gaseous GaMe(NMe2)2⁻ (doublet, anion of: bis(dimethylamido)(methyl)gallium) was studied in ωB97X-D3(BJ) (remark: the ion is at best metastable), where its Hirshfeld charge on the Ga atom equals 0.15 e, its Hirshfeld charge on the methyl ligand equals -0.31 e, its Hirshfeld charge on each dimethylamido ligand equals -0.42 e, its Hirshfeld spin population on the Ga atom equals 0.65, its Hirshfeld spin population on the methyl ligand equals 0.10 and its Hirshfeld spin population on each dimethylamido ligand equals 0.12. gaseous Ga(CH2tBu)Cl2 (name: dichloro(neopentyl)gallium) was studied in ωB97X-D3(BJ), where its Hirshfeld charge on the Ga atom equals 0.50 e, its Hirshfeld charge on the neopentyl ligand equals -0.05 e and its Hirshfeld charge on each Cl atom equals -0.22 e.